Computed values

V2AlC(0001)/cubic CdS(111)A interface by r2SCAN+rVV10 -> shortest distance across 2.31 Å, interface dipole 1.02 eV
Fm-3m KCl(100) on I4/mmm Ba2HfS4(001) by r2SCAN+rVV10 -> work of separation 0.292 J/m², shortest distance across 3.03 Å, interface dipole -0.364 eV
vertical PbBi2Te4/GaS heterostructure of monolayers by r2SCAN+rVV10 with HSE06 band edges (remark: this method failed a lab check: barrier for holes) -> hole barrier from the lower sheet into the upper -1.26 eV
Ca3Ti2O7(100) covered by Cs2S(100) by r2SCAN+rVV10 with HSE06 band edges -> valence offset (film less substrate) 0.989 eV, conduction offset (film less substrate) 0.174 eV
Lu5Ge3 (P63/mcm) by r²SCAN -> bulk modulus 83 GPa
V2B3(010)/cubic TaN(100) interface by r2SCAN+rVV10 -> work of separation 6.00 J/m², shortest distance across 2.03 Å, contact potential 0.774 eV
vertical SrFI/HgI2 heterostructure of monolayers by r2SCAN+rVV10 with HSE06 band edges (remark: this method failed a lab check: barrier for holes) -> hole barrier from the lower sheet into the upper 0.738 eV
Si(100) covered by Ar(100), lattice match 2 by r2SCAN+rVV10 with HSE06 band edges -> valence offset (film less substrate) -5.77 eV, conduction offset (film less substrate) 3.53 eV
Tl in contact with a-SiO2 by r²SCAN (remark: a learned potential made the glass) -> effective work function 3.60 eV, work function of the parted electrode 3.44 eV, unrelaxed work of separation 0.140 J/m²
TaN(10-10) [P-6m2]/Y2C(10-14) interface by r2SCAN+rVV10 -> work of separation 2.01 J/m², shortest distance across 2.34 Å, contact potential 2.63 eV
Sb(0001) on NaCl(001) (rock salt structure) by r2SCAN+rVV10 with HSE06 band edges -> electron barrier 3.55 eV
vertical MoSe2/BiTeI heterostructure of monolayers by HSE06 with r2SCAN's spin-orbit shift -> theoretical lower sheet's gap 1.17 eV, theoretical upper sheet's gap 1.79 eV
rhombohedral Al2O3(01-12) covered by YFeO3(110) by r2SCAN+rVV10 with HSE06 band edges -> valence offset (film less substrate) 0.586 eV, conduction offset (film less substrate) -3.98 eV
LaSe(100)/CaMg2As2(10-11) interface by r2SCAN+rVV10 (remark: this method failed a lab check: work of separation) -> work of separation 0.819 J/m²
MgPd(100) on a Ba3SiO5(001) substrate by r2SCAN+rVV10 with HSE06 band edges (remark: this method failed a lab check: a barrier's change between two metals on one substrate) -> electron barrier 3.34 eV, hole barrier 1.60 eV
FeNi3(100)/KAlF4(001) interface by r2SCAN+rVV10 (remark: this method failed a lab check: work of separation) -> work of separation 0.201 J/m²